bilayer HfSe2 (antiparallel, midway between AbC AcB and AbC BaC), under -2% biaxial strain, stacking listed bottom to top, anions in uppercase by rev-vdW-DF2 (remark: not checked against measurements; rough, as the gap is nearly or fully closed; sensitive to the choice of valence shells) -> energy measured from that of the AbC AcB stacking sequence 12.69 meV per unit cell, spacing of the atomic planes bounding the van der Waals gap 3.185 Å
antiparallel bilayer of HfSe2 on ZrSe2 midway between AbC AcB and AbC BaC stacking, stacking sequence read from the bottom up, capital letters denote anions, lattice-matched by strain by optB86b-vdW (remark: not checked against measurements; sensitive to the choice of valence shells) -> energy measured from that of the AbC AcB stacking sequence 14.37 meV per unit cell, spacing of the atomic planes bounding the van der Waals gap 3.181 Å
antiparallel bilayer of SnS2 on HfS2 midway between AbC AcB and AbC BaC stacking, stacking sequence read from the bottom up, capital letters denote anions, lattice-matched by strain by LDA (remark: not checked against measurements) -> energy measured from that of the AbC AcB stacking sequence 22.63 meV per unit cell, spacing of the atomic planes bounding the van der Waals gap 2.968 Å, potential step (top vacuum minus bottom vacuum) 9.5 mV
double-layer PtS2 with a 180° interlayer rotation and atomic planes stacked AbC CbA from bottom to top, under -4% biaxial strain, stacking listed bottom to top, anions in uppercase by optB86b-vdW (remark: not checked against measurements; sensitive to the choice of valence shells) -> energy measured from that of the AbC AcB stacking sequence 80.31 meV per unit cell, spacing of the atomic planes bounding the van der Waals gap 3.664 Å
antiparallel bilayer of PtSe2 on HfS2 midway between AbC AcB and AbC BaC stacking, stacking sequence read from the bottom up, capital letters denote anions, lattice-matched by strain by rev-vdW-DF2 (remark: not checked against measurements; sensitive to the choice of valence shells) -> energy measured from that of the AbC AcB stacking sequence 21.07 meV per unit cell, spacing of the atomic planes bounding the van der Waals gap 3.144 Å
antiparallel bilayer of HfS2 with its upper layer shifted 5/12 of the cell's long diagonal from AbC CbA stacking, at -4% biaxial strain, sites lettered from the bottom, anions in capitals, AbC AcB is at 1/3 by r2SCAN+rVV10 (remark: not checked against measurements) -> energy measured from that of the AbC AcB stacking sequence 6.18 meV per unit cell, spacing of the atomic planes bounding the van der Waals gap 3.112 Å, potential step (top vacuum minus bottom vacuum) 44.1 mV
antiparallel bilayer of SnSe2 on ZrSe2 with its upper layer shifted 5/6 of the cell's long diagonal from AbC CbA stacking, sites lettered from the bottom, anions in capitals, strained to a common lattice, AbC AcB is at 1/3 by r2SCAN+rVV10 (remark: not checked against measurements) -> energy measured from that of the AbC AcB stacking sequence 51.75 meV per unit cell, spacing of the atomic planes bounding the van der Waals gap 3.497 Å, potential step (top vacuum minus bottom vacuum) 46.0 mV
an antiparallel bilayer of SnSe2 midway between AbC AcB and AbC BaC stacking, at -2% biaxial strain, sites lettered from the bottom, anions in capitals by HSE06-D3(BJ) on r2SCAN+rVV10 geometries (remark: not checked against measurements; sensitive to the layer spacing, which this method didn't relax) -> energy measured from that of the AbC AcB stacking sequence 27.50 meV per unit cell
an antiparallel bilayer of SnS2 on ZrS2 midway between AbC AcB and AbC BaC stacking, sites lettered from the bottom, anions in capitals, strained to a common lattice by rev-vdW-DF2 (remark: not checked against measurements; sensitive to the choice of valence shells) -> energy measured from that of the AbC AcB stacking sequence 21.24 meV per unit cell, spacing of the atomic planes bounding the van der Waals gap 3.070 Å
antiparallel bilayer of PtSe2 with its upper layer shifted 5/12 of the cell's long diagonal from AbC CbA stacking, at -2% biaxial strain, sites lettered from the bottom, anions in capitals, AbC AcB is at 1/3 by r2SCAN+rVV10 (remark: not checked against measurements) -> energy measured from that of the AbC AcB stacking sequence 12.34 meV per unit cell, spacing of the atomic planes bounding the van der Waals gap 3.136 Å, potential step (top vacuum minus bottom vacuum) 46.3 mV
bilayer SnS2 (antiparallel, midway between AbC AcB and AbC BaC), under +2% biaxial strain, stacking listed bottom to top, anions in uppercase by rev-vdW-DF2 (remark: not checked against measurements; sensitive to the choice of valence shells) -> energy measured from that of the AbC AcB stacking sequence 22.35 meV per unit cell, spacing of the atomic planes bounding the van der Waals gap 3.038 Å
an antiparallel bilayer of HfS2 on ZrS2 in AbC BaC stacking, sites lettered from the bottom, anions in capitals, strained to a common lattice by rev-vdW-DF2 (remark: not checked against measurements; sensitive to the choice of valence shells) -> energy measured from that of the AbC AcB stacking sequence 2.45 meV per unit cell, spacing of the atomic planes bounding the van der Waals gap 3.009 Å